Crystal  System  Method  Remark  Result
orthorhombic antipolar ZrO₂ (space group No. 61, Pbca) containing silicon on 6.25% of its cation sites  Zr₃₀Si₂O₆₄ SQS supercell, one configuration, matched to the polar phase's (111) plane at -2% biaxial strain, own lowest-energy orientation  r2SCAN+rVV10  -  mean Bader charge of Si 3.29 e; mean Bader charge of Zr 2.69 e; mean Bader charge of O -1.36 e
gaseous Zr(OMe)2  name: dimethoxozirconium  ωB97X-D3(BJ)  a ground state's spin is unsure  zero-point energy 2.261 eV
gaseous Ir(CH3O)(CO)4  -  ωB97X-D3(BJ)  -  dipole moment 2.09 D
ZnO (P63mc) with Al on 2.08% of the Zn sites (8.8×10²⁰ cm⁻³)  periodic array of neutral dopants, at the undoped r2SCAN lattice, no spin-orbit coupling  HSE06 on r2SCAN geometries  this method missed its lab check  Fermi level above the valence band edge 3.451 eV; rise of the absorption edge 1.061 eV; optical effective mass of the electrons 0.413 m_e; unscreened plasma energy 1.72 eV
gaseous RuI3⁻  quintet, anion of: ruthenium triiodide  B2GP-PLYP-D3(BJ)//ωB97X-D3(BJ)  -  electronic energy of the triplet relative to the quintet 0.49 eV
bare Mo(110) slab  full inhibitor layer of butyltrihydroxysilane (bound by Si(nBu)(OH)3 → SiC4H11O3* + ½ H2), supercell area 1.54 nm², surface density 5.2 molecules per nm²  optB88-vdW//r2SCAN+rVV10  r2SCAN+rVV10 missed its lab check on layers' densities and losses; its electronic state is in doubt; other bonds change too  reaction energy of putting back the most weakly held molecule -1.03 eV
the gas-phase dissociative electron attachment e⁻ + CuBr2 → CuBr⁻ + Br  -  CCSD(T)//ωB97X-D3(BJ)  not checked against measurements  thermochemical threshold energy at 0 K 0.61 eV
the gas-phase dissociative electron attachment e⁻ + Si2H5(NiPr2) → SiH2(NiPr2)⁻ + SiH3  parent molecule: (diisopropylamino)disilane  CCSD(T)//ωB97X-D3(BJ)  not checked against measurements  thermochemical threshold energy at 0 K 2.01 eV
the reaction Ru(chd)(CO)3* → Ru(cyclo[CH2CHCHCHCHCH])(CO)3* + H* on Ru(0001) precovered with 7.5 NH per nm²  1.59 nm² cell, chd: 1,3-cyclohexadiene  harmonic transition-state theory on optB88-vdW//rev-vdW-DF2  the same calculation in rev-vdW-DF2 missed its lab check on clean surfaces' barriers; a lower path, on which other bonds change too, may exist; may be too fast, as any rise to the separated fragments isn't counted  log10 of the forward rate constant in s⁻¹ (200 °C) -2.9; log10 of the forward rate constant in s⁻¹ (300 °C) 0.0; log10 of the forward rate constant in s⁻¹ (400 °C) 2.1; log10 of the reaction probability per collision from the gas (300 °C, if the layer doesn't block it) 0.0
H interstitial near where Al₂O₃ meets the (0001) face of Al₀.₂₅Ga₀.₇₅N  depth 2.4 Å in amorphous Al₂O₃ from interface 1 (Ga-polar (0001) Al₀.₂₅Ga₀.₇₅N/a-Al₂O₃), q = +1: bonded to 1 O, q = -1: bonded to 3 Al  HSE  one site in one model; its depth differs with its charge  net spin moment (charge state +1) 0.00 μB; length of the H atom's shortest bond, to O (charge state +1) 0.973 Å; intrinsic atomic orbital (IAO) charge of the H atom (charge state +1) 0.39 e
gas-phase reaction SiHCl₃ + H₂O₂ → SiCl₃OOH + H₂  -  PBE0-D3(BJ)//ωB97X-D3(BJ)  -  reaction enthalpy at 298 K -72.7 kJ/mol
4H-silicon carbide  Ti substituting for Si, at a cubic (k) Si lattice site, total spin moment 0 μB in the 0 charge state and 1 μB in the -1 charge state  DD-r2SCAN + one-dimensional multiphonon theory with HSE06 coupling  such values missed their lab check badly, and real capture can be far faster  direct multiphonon capture cross-section at 300 K (electron capture at charge 0) 1e-16 cm²
amorphous indium gallium zinc oxide with an atomic ratio of In:Ga:Zn = 10:1:1  In atom (neighbours O at 2.04, 2.05, 2.10, 2.24 and 2.32 Å; nearest metal In at 3.06 Å; 2.05 Å from the defect) at an O vacancy (charge +2; the missing O was bonded to 2 In and 1 Ga; nearest metals In at 2.0 Å, In at 2.2 Å, Ga at 2.3 Å, In at 3.6 Å and Zn at 3.8 Å)  HSE06 on r2SCAN geometries  such values missed their lab check, which had only other elements; a learned potential made the glass; includes a lasting rearrangement of the glass  quadrupole coupling C_Q of ¹¹⁵In -264 MHz; field-gradient asymmetry η 0.61
gaseous HfH(vinyl)3  name: hydridotrivinylhafnium  ωB97M-V//ωB97X-D3(BJ)  -  change in the cation's energy on relaxing from the neutral's geometry (the cation is rearranged) -3.28 eV
amorphous In-Ga-Zn oxide (In:Ga:Zn = 1:1:4)  Zn atom (bonded to 4 O at 1.93 to 2.03 Å), defect-free, quenched sample 4  r2SCAN with semicore states  such values missed their lab check; a learned potential made the glass  quadrupole coupling C_Q of ⁶⁷Zn -13.7 MHz
free pair of neutral rubidium and zirconium atoms  lowest-energy electronic solution found  scalar-relativistic r2SCAN  -  highest occupied orbital energy (0.3 Å apart) -4.16 eV; highest occupied orbital energy (0.35 Å apart) -3.87 eV; highest occupied orbital energy (0.4 Å apart) -4.20 eV; highest occupied orbital energy (0.45 Å apart) -5.64 eV; highest occupied orbital energy (0.5 Å apart) -4.86 eV; highest occupied orbital energy (0.6 Å apart) -4.13 eV